Calculated properties

At the r2SCAN level, Cu₄EuP₃ (space group P4/mmm, #123) shows a europium 5d occupation number per atom of 2.1, a europium 4f occupation number per atom of 6.8, an occupied Eu 4f band center relative to the Fermi level of -0.49 eV, a copper 3d occupation number per atom of 9.7, an occupied Cu 3d band center relative to the Fermi level of -3.54 eV and a phosphorus 3p occupation number per atom of 4.0.